Computed values

Compound	Space group	System	Method	Remark	Result	expt.
hexagonal Co₂ZrSb	P6₃/mmc	-	r2SCAN	-	volume per atom 15.5 Å³/atom	-
tetragonal SnPb₂Mg₂Se₅	I4/mmm	-	PET-OMAD-S (machine-learned potential)	-	lowest optical-branch frequency at the BZ center (negative for an imaginary mode) 18.39 1/cm	-
tetragonal Tl₂SCl₄Br₂	I4/mmm	-	SCAN	-	directionally averaged hole effective mass (harmonic mean) 2.287 m₀	-
Ba2Ni3Sb2O2	I4/mmm	-	rMS-RPBEl	doubtful	magnetization M 0.10 μ_B/atom	-
orthorhombic Rh₃Co₂Ru₃	Pmm2	shear strain of +3% between the [010] and [001] directions	PBEsol+DMFT	-	largest screened d-shell local moment in the paramagnetic phase 0.653 μB; largest unscreened (instantaneous) d-shell local moment 1.639 μB; quasiparticle mass enhancement 1/Z 1.550	-
monoclinic CdSn₂Pb₃S₆	C2/m	-	PBEsol	doubtful: the gap is so narrow that the bands may be crossed or inverted	calculated E_gap 0.02 eV	-
trigonal BAl₂N₂As	P3m1	-	AM05	-	electron effective mass m* 0.27 m₀	-
body-centered cubic argon	-	external pressure of 6 GPa	HISS	-	calculated E_gap 11.97 eV	Ar (solid) at ambient pressure: band gap 14.2 eV (between occupied and unoccupied single-particle bands)
trigonal Sn₅Ge₁₀Pb	P3m1	(0001) biaxial strain, ε = -2%	r2SCAN	doubtful	energy difference ΔE with respect to the unstrained lattice 9.357 meV per atom	-
rhombohedral SnGeSeTe	R3m	uniaxially strained by +3% along [0001]	HSE06	-	calculated direct gap E_g,dir 0.634 eV	-
B2 RuTi	-	-1.5% [111] uniaxial strain, lateral dimensions fixed	PBEsol	-	electronic DOS in a window of about ±0.2 eV centered on the Fermi energy 0.262 states/eV per atom; average electron speed at the Fermi level 7.030 10⁵ m/s; energy difference ΔE with respect to the unstrained lattice 4.154 meV per atom; uniaxial normal stress (compression negative) -5.723 GPa	-
monoclinic Ru₃Mo₂W₃	Pm	external pressure of 10 GPa	LDA	-	electronic DOS in a window of about ±0.2 eV centered on the Fermi energy 0.981 states/eV per atom	-
tetragonal PdTa₂Si₂	P4/mbm	-	SevenNet-l3i5 (machine-learned potential)	-	C44 87.09 GPa; Hill-averaged Poisson ratio 0.362; aggregate compressional wave velocity V_P 4.796 km s⁻¹; polycrystalline shear wave velocity 2.233 km s⁻¹; elastic-constant Debye temperature T_D 301.9 K	-
Ru3Cu2Co7	P3m1	-	PET-OMat-S (machine-learned potential)	-	C44 79.24 GPa; Hill-averaged Poisson ratio 0.281; aggregate compressional wave velocity V_P 5.645 km s⁻¹; polycrystalline shear wave velocity 3.113 km s⁻¹; elastic-constant Debye temperature T_D 451.7 K	-
BaAl2SnO6	P4/mmm	-	BEEF-vdW	-	electronic DOS in a window of about ±0.2 eV centered on the Fermi energy 0.297 states/eV per atom	-
monoclinic Ga₄N₃F₃	Cm	-	HSE06@PBE	-	calculated E_gap 1.79 eV	-